Simulation summary

When the gas-phase protonolysis TS for PtCl2(CO)2 + (CH3)2NNH2 → Pt(CH3N(CH3)NH)Cl(CO)2 + HCl (reaction path with spin multiplicity 1) is calculated with ωB97X-D3(BJ), the interatomic distance R(Pt-Cl) of the cleaving bond is 3.57 Å, the bond order (Mayer) of the Pt–Cl bond undergoing cleavage is 0.10, the interatomic distance R(H-N) of the cleaving bond is 1.67 Å, the bond order (Mayer) of the H–N bond undergoing cleavage is 0.12, the length of the developing platinum–nitrogen bond is 2.07 Å and the Mayer bond order of the forming Pt-N bond is 0.81.
When the ligand-exchange pathway from PtCl2(CO)2 + Ga(CH3)3 to Pt(CH3)Cl(CO)2 + Ga(CH3)2Cl in the gas phase is calculated with ωB97X-D3(BJ), the length of the reacting Pt–Cl bond in the first reactant is 2.28 Å, the Mayer bond order of the first reactant's reacting platinum–chlorine bond is 0.81, the atomic charge of Pt in the first reactant from Hirshfeld population analysis is 0.33 e, the r(Ga-C) for the reacting bond of reactant 2 is 1.97 Å, the MBO of the reacting Ga–C bond in reactant 2 is 1.03 and the gallium partial charge in reactant 2 (Hirshfeld scheme) is 0.52 e.
When the ligand-exchange pathway from PtF6 + TiCl4 to PtClF5 + TiCl3F in the gas phase is calculated with ωB97X-D3(BJ), the Pt-Cl distance (new bond, first product) is 2.23 Å, the Mayer bond order between the newly bonded Pt and Cl atoms in the first product is 0.96, the q_Hirshfeld(Pt) in product 1 is 0.91 e, the r(Ti–F) for the bond formed in the second product is 1.73 Å, the Mayer bond order (MBO) of the newly formed Ti–F bond in the second product is 1.03 and the Ti Hirshfeld charge (product 2) is 0.52 e.